Simulation summary

Hf₃Pt₂PdZnIn₂ in Cm by GGA-PBEsol (remark: doubtful: it relaxed to a cell whose proportions differ from the given one's by over 8%) → density of states N(E) averaged over approximately E_F ± 0.4 eV 0.394 states/eV per atom
Mg₃Rh₃Bi in R3̄m, Au_{Bi}, 1 of 4 replaced by TM → density of states N(E) averaged over approximately E_F ± 0.4 eV 0.272 states/eV per atom
dimanganese boride in I4/mcm, Mo_{Mn}, 1 of 16 replaced by LDA → density of states N(E) averaged over approximately E_F ± 0.4 eV 0.967 states/eV per atom, net spin magnetic moment per cell 0.062 μB, maximum atom-resolved spin moment 0.092 μB
Nb₆PtAl in Pm3̄, Zn_{Al}, 1 of 4 replaced by GGA-PBEsol → density of states N(E) averaged over approximately E_F ± 0.4 eV 1.141 states/eV per atom
CoPd5HfGe4 in Amm2 by GGA-PBEsol → density of states N(E) averaged over approximately E_F ± 0.4 eV 0.453 states/eV per atom
Zn₄CdIn₃Ga₄ in I4mm by GGA-PBEsol → density of states N(E) averaged over approximately E_F ± 0.4 eV 0.403 states/eV per atom
CaAu₆Ge₂ in P4/mmm, Pd_{Au} (12-fold site), 1 of 24 replaced by r2SCAN+SOC → density of states N(E) averaged over approximately E_F ± 0.4 eV 0.304 states/eV per atom
CrPd6Sn in P4/mmm, neutral Cr-on-Sn antisite, 32-atom cell by BEEF-vdW → density of states N(E) averaged over approximately E_F ± 0.4 eV 1.053 states/eV per atom, spin polarization around the Fermi energy 44.79 %, net spin magnetic moment per cell 15.82 μB, maximum atom-resolved spin moment 3.323 μB
Nb₂FeRh₉ in P4/mmm by r²SCAN → density of states N(E) averaged over approximately E_F ± 0.4 eV 0.696 states/eV per atom, spin polarization around the Fermi energy 8.34 %, maximum atom-resolved spin moment 3.350 μB
Ti₅P₃ in P6₃/mcm, neutral V_{Ti} (5-fold site), supercell of 32 atoms by TM → density of states N(E) averaged over approximately E_F ± 0.4 eV 0.738 states/eV per atom
SrYIr4 in F-43m by r²SCAN → density of states N(E) averaged over approximately E_F ± 0.4 eV 0.733 states/eV per atom
Mg₃Zn₈Ga in Cm, neutral V_{Mg} (next to 4 Mg and 12 Zn), supercell of 36 atoms by r²SCAN → density of states N(E) averaged over approximately E_F ± 0.4 eV 0.276 states/eV per atom
Ti2Ni9Sb in P4/mmm by LDA → density of states N(E) averaged over approximately E_F ± 0.4 eV 0.490 states/eV per atom
RuN2 in Pnnm by GGA-PBEsol → density of states N(E) averaged over approximately E_F ± 0.4 eV 0.482 states/eV per atom
Y₅Sb₃ in P6₃/mcm, La_{Y} (15-fold site), 1 of 20 replaced by r2SCAN+rVV10 → density of states N(E) averaged over approximately E_F ± 0.4 eV 0.723 states/eV per atom
Y₆As₅Bi in C2/m, neutral Oᵢ, supercell of 36 atoms by GGA-PBEsol → density of states N(E) averaged over approximately E_F ± 0.4 eV 0.150 states/eV per atom
Mg₉In₄ in I4/m, neutral Mg_{In}, supercell of 39 atoms by r2SCAN+SOC → density of states N(E) averaged over approximately E_F ± 0.4 eV 0.366 states/eV per atom
Hf2ZrTaS8 in Cm, N substituting for S (site 6 of 8), 1 in 16 by HSE06+D3(BJ) → density of states N(E) averaged over approximately E_F ± 0.4 eV 0.161 states/eV per atom
Co₇Ag₅Cu₂ in P3m1, Ni_{Co} (site 1 of 7), 3.57% Ni substitution by TASK → density of states N(E) averaged over approximately E_F ± 0.4 eV 0.576 states/eV per atom, spin polarization around the Fermi energy -60.71 %, net spin magnetic moment per cell 51.66 μB, maximum atom-resolved spin moment 2.027 μB
HfW₂TiSi₄ in Pm, Ta_{Ti}, 1 of 4 replaced by TASK → density of states N(E) averaged over approximately E_F ± 0.4 eV 0.301 states/eV per atom
In₈P₃Sb₅ in P4mm, Si_{P} (site 1 of 3), 1 of 6 replaced by GGA-PBEsol → density of states N(E) averaged over approximately E_F ± 0.4 eV 0.424 states/eV per atom
tantalum carbosulfide, freestanding sheet by r2SCAN+D3(BJ)-ATM → density of states N(E) averaged over approximately E_F ± 0.4 eV 0.253 states/eV per atom
NbWS4 in R3m by HSE06+D3(BJ) → density of states N(E) averaged over approximately E_F ± 0.4 eV 0.307 states/eV per atom
W₄MoC₅ in P6̄m2, Ta_{W} (site 1 of 2), 1 of 16 replaced by GGA-PBEsol → density of states N(E) averaged over approximately E_F ± 0.4 eV 0.209 states/eV per atom